First-principles data

| Compound | Space group | Case | Method | Calculated max. energy gap near EF [eV] | Calculated HOMO-LUMO energy gap ΔEHL [eV] | expt. |
|---|---|---|---|---|---|---|
| monoclinic AlNbO4 | C2/m | - | DSH | 6.651 | 6.651 | - |
| rock-salt YN | - | yttrium-site strontium, 12.5% Sr doping | HSE | 1.134 | 0.000 | undoped YN (Fm-3m): band gap 1.5 eV |
| monoclinic In2GaP3 | P21, No. 4 | - | PBEsol+D3(BJ) | 0.810 | 0.810 | - |
| orthorhombic ordered Ba0.25Sr0.75S | Cmmm, No. 65 | sulfur-site tellurium (next to 1 Ba and 5 Sr), on 1 of 16 sublattice sites | PBE0-1/3 | 4.351 | 4.351 | - |